Computed values

When Mg2Cd2Zn2Se3S3 (P1) is calculated with r2SCAN, the orientationally averaged electronic relative permittivity εr,∞ is 5.187 and the direction-averaged n(0) is 2.277.
We ran PBEsol on Sr2MgN6C6O6 (#148) and found that its orientationally averaged electronic relative permittivity εr,∞ is 3.468, its direction-averaged n(0) is 1.862 and its double refraction (ne − no) is -0.327.
When KNaMg2Si4O10F2 (C2/m) (-4.5% uniaxial strain along [100]) is calculated with r2SCAN+D3(BJ), the orientationally averaged electronic relative permittivity εr,∞ is 2.375 and the direction-averaged n(0) is 1.541.
When SrCaCdAsP (#36) is calculated with PBEsol (remark: doubtful), the orientationally averaged electronic relative permittivity εr,∞ is 10.39 and the direction-averaged n(0) is 3.224.
When Ba4RhAsBrCl (#10) (-1% uniaxial strain along [010]) is calculated with PBEsol (remark: doubtful), the orientationally averaged electronic relative permittivity εr,∞ is 7.428 and the direction-averaged n(0) is 2.725.
When MgZn2AsClI2 (Pm) is calculated with r2SCAN, the orientationally averaged electronic relative permittivity εr,∞ is 4.703 and the direction-averaged n(0) is 2.169.
We ran PBEsol on AcAgOSe (#129) (+0.5% biaxial strain in the (110) plane) (remark: doubtful) and found that its orientationally averaged electronic relative permittivity εr,∞ is 7.524 and its direction-averaged n(0) is 2.743.
When Cu2ZnSiS4 (Pmn21) is calculated with r2SCAN+D4, the orientationally averaged electronic relative permittivity εr,∞ is 6.695 and the direction-averaged n(0) is 2.587.